DFT results

Ba₆ZrO₈ in Fm3̄m / r²SCAN / shear modulus 41 GPa / Young's modulus 106 GPa
MgNi₅B₂(110) in Immm, spin-unpolarized / r²SCAN / work function 4.26 eV